{"compound": "Ru2IrCo4", "space_group": "No. 8", "method": "GGA-PBEsol", "cell volume per atom [Å³ per atom]": 12}
{"compound": "CuAl2O4", "space_group": "Fd-3m", "system": "neutral Cu vacancy, 28-atom cell, from the pure elements", "method": "GGA-PBEsol", "formation energy [eV]": 3.2}
{"compound": "Zr6AlO", "space_group": "No. 148", "system": "(11-20) surface plane, film 4.2 angstroms in thickness", "method": "HSE", "theoretical energy band gap [eV]": 0.0}
{"compound": "Hf6CuZn5", "space_group": "No. 71", "method": "r²SCAN+SOC", "remark": "doubtful: it includes the strain energy of another functional's geometry", "formation energy [eV/atom]": -0.2}
{"compound": "In7N3P3As", "space_group": "No. 8", "system": "Si dopant on a P site (site 1 of 3), on 1 of 6 sublattice sites", "method": "GGA-PBEsol", "remark": "doubtful: it relaxed to a cell whose proportions differ from the given one's by over 8%", "electronic DOS in a window of about ±0.4 eV centered on the Fermi energy [states/eV per atom]": 0.096}
{"compound": "MgHfFe4", "space_group": "No. 216", "method": "GGA-PBEsol", "electronic DOS in a window of about ±0.4 eV centered on the Fermi energy [states/eV per atom]": 0.854, "DOS spin polarization near EF [%]": 1.58, "maximum local spin moment [Bohr magnetons]": 1.556}
{"compound": "kesterite Cu2ZnSnS4", "system": "As dopant on a Cu site (site 1 of 2), on 1 of 8 sublattice sites", "method": "PBEsol0", "remark": "doubtful", "theoretical largest gap near EF [eV]": 1.666, "theoretical E_LUMO − E_HOMO [eV]": 1.666}
{"compound": "TaNbMoAl9", "space_group": "No. 42", "system": "neutral Al-site vacancy (next to 8 Al, 2 Mo and 2 Ta), 36-atom supercell, referenced to the pure elements", "method": "HSE", "remark": "doubtful: it includes the strain energy of another functional's geometry", "formation energy [eV]": 1.2}
{"compound": "Al2In4N4SbP", "space_group": "No. 8", "method": "r²SCAN", "theoretical energy band gap [eV]": 0.0}
{"compound": "AsSeCl", "space_group": "No. 186", "method": "LDA", "minimum optical phonon frequency ω_min at the Γ point (imaginary modes negative) [cm^-1]": 27.58}
{"compound": "Ag2SbF8", "space_group": "C2/m", "system": "(100) surface, 10.0 Å film", "method": "r²SCAN", "vacuum work function [eV]": 7.1}
{"compound": "Nb2CN", "space_group": "No. 194", "system": "Cl dopant on a C site, on 1 of 8 sublattice sites", "method": "GGA-PBEsol", "electronic DOS in a window of about ±0.4 eV centered on the Fermi energy [states/eV per atom]": 0.417}